DFT results

AgCuHgGeSe4 (space group I-4)
functional: HSE06
remark: doubtful: it includes the strain energy of another functional's geometry
formation enthalpy: -0.32 eV per atom

AlIn3P4 (space group P-43m), -2% uniaxial strain along [111]
functional: r²SCAN
remark: without LO-TO splitting
highest optical phonon frequency at Γ: 409 cm⁻¹

In4PSb3 (space group R3m), on the lattice of Ga4PSb3
functional: optB86b-vdW
N(E) within ~0.2 eV of EF: 0.038 states/eV per atom

WC-type ZrTe, -1.5% uniaxial strain along [11-20]
functional: r²SCAN
average lateral strain: 0.419 %

Sn3Ge6Si (space group R3m)
functional: HSE06
N(E) within ~0.2 eV of EF: 0.022 states/eV per atom

Pb4Cd2SnTe7 (space group R3m)
functional: MACE-MPA-0 (machine-learned potential)
volume: 33.0 Å³ per atom

HfZrB4 (space group Pmmm)
functional: optB88-vdW
calculated electronic band gap: 0.00 eV

Rb2TeO4 (space group I4/mmm)
functional: r²SCAN
effective mass of electrons: 0.70 m₀

Pd3AgCu2 (space group P-3m1), +1.2% shear strain between [11-20] and [0001]
functional: PBEsol
N(E) within ~0.2 eV of EF: 0.484 states/eV per atom
energy difference ΔE with respect to the unstrained lattice: 0.329 meV per atom
tangential stress: 0.638 GPa

LaScIn2N4 (space group Cmmm)
functional: WC
N(E) within ~0.2 eV of EF: 0.086 states/eV per atom

VMo3Cu4Al4 (space group I4mm)
functional: r²SCAN
N(E) within ~0.4 eV of EF: 0.442 states/eV per atom
Γ-point frequency of the computational cell's topmost phonon branch: 319.9 cm⁻¹
VCuAl–MoCuAl mixing energy (P4/nmm endmembers as reference): 1.839 meV per atom

NaSnAs (space group P3m1)
functional: PET-MAD-S 1.6 (machine-learned potential)
elastic tensor component C44: 13.52 GPa
ν (Hill average): 0.261
longitudinal acoustic velocity (polycrystalline average): 3.603 km/s
transverse acoustic velocity vT in polycrystalline form: 2.050 km/s
elastic-constant Debye temperature TD: 225.7 K